crystal	space group	case	functional	remark	result	experimental value
AsIn4N2P	R3m	S incorporated on the N sublattice (site 2 of 2), 1 in 8	HSE06 hybrid DFT	-	electronic density of states near the Fermi level (within about 0.4 eV) 0.068 states/eV per atom	-
Fe5MnNi3Pd	P4mm	-	DFT (PBEsol)	doubtful	stiffness matrix element C13 148.9 GPa; stiffness matrix element C33 313.4 GPa; stiffness matrix element C44 142.1 GPa; largest local magnetic moment (spin contribution) 2.671 Bohr magnetons; Poisson's ratio νH in the Hill approximation 0.276	-
PdAuNiSn2	P3m1	(11-20) surface, 8.7 Å film	vdW-DF3-opt1	doubtful	electronic density of states near the Fermi level (within about 0.2 eV) 0.519 states/eV per atom	-
In8Sr	I4/mmm	(100)-oriented surface, 9.8 Å film	r2SCAN meta-GGA	-	mean NN distance 3.065 Å; shortest interatomic distance 2.930 Å	-
Ag5O6Pb2	P-31m	-	revTPSS	-	electronic density of states near the Fermi level (within about 0.4 eV) 0.108 states/eV per atom	-
AsCo2Te2	P63/mmc	2D slab, 1 layer	r2SCAN+D3(BJ)	-	calculated band-gap energy 0.00 eV	-
Hf2Rh3Zr3	Immm	(100)-oriented surface, 8.5 Å film	HSEsol	doubtful: it includes the strain energy of another functional's geometry	surface energy σ 2.25 J/m2	-
Br5ClHgInTl	P1	-	r2SCAN meta-GGA	-	volume per atom 34.6 Å^3/atom	-
GeMg4Rh5	P4/mmm	-	HSE06 hybrid DFT	-	electronic density of states near the Fermi level (within about 0.2 eV) 0.281 states/eV per atom	-
BaAuSn	P63/mmc	-	DFT (PBEsol)	-	minimum optical phonon frequency ω_min at the Γ point (imaginary modes negative) 40.01 1/cm	-
Ge-III	-	(100)-oriented surface, 11.9 Å film, hydrogen-capped	rMS-RPBEl	doubtful: it includes the strain energy of another functional's geometry	γ (relative to bulk and molecular H2) 0.418 J/m2	-
Pd3Ni4	R3m	(11-20) surface, 6.6 Å film	r2SCAN meta-GGA	-	mean NN distance 2.454 Å; film thickness t from the outermost nuclear positions 5.504 Å; shortest interatomic distance 2.314 Å	-
AgInSr3	Cmcm	(001)-oriented surface, 11.3 Å film	HSE06 hybrid DFT	doubtful	electronic density of states near the Fermi level (within about 0.2 eV) 0.762 states/eV per atom	-
C6Si5Sn	P-4m2	Bi incorporated on the Sn sublattice, 1 in 4	PET-OMAD-S (machine-learned potential)	-	energy of substitution 2.23 eV	-
S2Sb	-	Bi incorporated on the S sublattice (next to 1 Sb) in a sheet, 1 in 20	BLYP+D3	doubtful: the cells may differ in a second way, such as a distortion that only some of them made, so their differences needn't come from the stated change	ionization potential (IP) 4.23 eV	-
Bi4Ni3PdZr4	Fmm2	-	rev-vdW-DF2	-	electronic density of states near the Fermi level (within about 0.4 eV) 0.714 states/eV per atom	-
CdSe5Sn5Te	Cm	-	r2SCAN meta-GGA	-	ρ 6.034 g cm⁻³; mean NN distance 2.825 Å; lattice parameter a 7.329 Å; unit-cell edge length b 12.78 Å; cell parameter along the c axis 7.636 Å; β angle of the conventional unit cell 109.1 degrees	-
NP5W6	P-62m	-	vdW-DF2	doubtful: it includes the strain energy of another functional's geometry	enthalpy of formation 0.01 eV per atom	-
GaMg3	R-3m	neutral Ga vacancy (site 2 of 2), 32-atom cell	r2SCAN meta-GGA	-	electronic density of states near the Fermi level (within about 0.4 eV) 0.350 states/eV per atom	-
Mn2S4Ti	C2/m	(110)-oriented surface, 9.4 Å film	PET-OMat-S (machine-learned potential)	-	surface energy σ 0.50 J/m2	-
Al2WO6	P-31m	(11-20) surface, 7.2 Å film	HLE17	doubtful: the cell's symmetry or starting geometry may have kept it from a lower structure	electron affinity χ 6.87 eV	-
ZrPo	P63/mmc	(10-10) surface, 9.8 Å film	DFT (PBEsol)	-	electronic density of states near the Fermi level (within about 0.2 eV) 0.773 states/eV per atom	-
MnN2Ni	I-42d	(110)-oriented surface, 4.5 Å film	r2SCAN meta-GGA	-	calculated band-gap energy 0.00 eV	-
δ-GaSe	-	2D slab, 3 layers	HSE06@PBE	-	ionization potential (IP) 5.69 eV	GaSe (phase not stated): ionisation energy 5.4 eV